Calculations on Nd2AuP3 (Pnma) with DFT-r2SCAN yield an avg. Bader vol. (Nd) of 19.4 Å³, an avg. Bader vol. (Au) of 22.7 Å³ and an avg. Bader vol. (P) of 23.5 Å³.

With DFT-r2SCAN, we obtain for orthorhombic Au3GeBi2 (Imm2) an avg. Bader vol. (Au) of 23.0 Å³, an avg. Bader vol. (Ge) of 16.7 Å³ and an avg. Bader vol. (Bi) of 25.1 Å³.

With DFT-r2SCAN, we obtain for cubic Al4Pd4Ca3 (I-43m) an avg. Bader vol. (Ca) of 15.3 Å³, an avg. Bader vol. (Pd) of 35.9 Å³ and an avg. Bader vol. (Al) of 10.0 Å³.

With DFT-r2SCAN, we obtain for Na2PuSe2S (C2/m) an avg. Bader vol. (Na) of 9.7 Å³, an avg. Bader vol. (Pu) of 19.6 Å³, an avg. Bader vol. (Se) of 38.0 Å³ and an avg. Bader vol. (S) of 34.9 Å³.

Calculations on hexagonal GaZnSm (P63/mmc) with DFT-r2SCAN yield an avg. Bader vol. (Sm) of 19.9 Å³, an avg. Bader vol. (Zn) of 19.4 Å³ and an avg. Bader vol. (Ga) of 23.9 Å³.

Calculations on Mg3MnAu6 (P21/m) with DFT-r2SCAN yield an avg. Bader vol. (Mg) of 5.7 Å³, an avg. Bader vol. (Mn) of 11.7 Å³ and an avg. Bader vol. (Au) of 24.0 Å³.

With r2SCAN+U+rVV10, we obtain for monoclinic MnBa2Br6 (P21/c) an avg. Bader vol. (Ba) of 26.8 Å³, an avg. Bader vol. (Mn) of 12.2 Å³ and an avg. Bader vol. (Br) of 37.1 Å³.

Calculations on monoclinic WTi3B4 (Pm) with DFT-r2SCAN yield an avg. Bader vol. (Ti) of 9.1 Å³, an avg. Bader vol. (W) of 15.2 Å³ and an avg. Bader vol. (B) of 10.1 Å³.

With DFT-r2SCAN, we obtain for tetragonal Pt4Ba2Ge3As (P-4m2) an avg. Bader vol. (Ba) of 23.5 Å³, an avg. Bader vol. (Pt) of 23.5 Å³, an avg. Bader vol. (Ge) of 16.8 Å³ and an avg. Bader vol. (As) of 18.3 Å³.

With r2SCAN+U+rVV10, we obtain for monoclinic ScCoKBr6 (C2) an avg. Bader vol. (K) of 21.9 Å³, an avg. Bader vol. (Co) of 11.6 Å³, an avg. Bader vol. (Sc) of 10.3 Å³ and an avg. Bader vol. (Br) of 38.6 Å³.

Calculations on cubic InPd12La4 (Im-3m) with DFT-r2SCAN yield an avg. Bader vol. (La) of 19.7 Å³, an avg. Bader vol. (Pd) of 19.3 Å³ and an avg. Bader vol. (In) of 17.9 Å³.

Calculations on orthorhombic C3H3F3NNaO3S (Pnma) with r2SCAN+rVV10 yield an avg. Bader vol. (Na) of 8.6 Å³, an avg. Bader vol. (C) of 7.7 Å³, an avg. Bader vol. (O) of 17.4 Å³, an avg. Bader vol. (N) of 21.7 Å³, an avg. Bader vol. (H) of 6.1 Å³ and an avg. Bader vol. (S) of 4.7 Å³.

Calculations on tetragonal Ga2Cu5Fe (P4/mmm) with DFT-r2SCAN yield an avg. Bader vol. (Fe) of 11.7 Å³, an avg. Bader vol. (Cu) of 12.0 Å³ and an avg. Bader vol. (Ga) of 13.0 Å³.

Calculations on monoclinic CeLa2Na3Te6 (C2/m) with r2SCAN+rVV10 yield an avg. Bader vol. (Na) of 10.3 Å³, an avg. Bader vol. (La) of 23.5 Å³, an avg. Bader vol. (Ce) of 22.8 Å³ and an avg. Bader vol. (Te) of 51.0 Å³.

With DFT-r2SCAN, we obtain for cubic Hf4CN3 (Pm-3m) an avg. Bader vol. (Hf) of 11.1 Å³, an avg. Bader vol. (C) of 13.6 Å³ and an avg. Bader vol. (N) of 12.2 Å³.

Calculations on monoclinic C4N4S4Cl2PF6 (C2/c) with r2SCAN+rVV10 yield an avg. Bader vol. (C) of 7.4 Å³, an avg. Bader vol. (P) of 2.1 Å³, an avg. Bader vol. (N) of 15.4 Å³, an avg. Bader vol. (S) of 22.8 Å³, an avg. Bader vol. (Cl) of 28.4 Å³ and an avg. Bader vol. (F) of 14.2 Å³.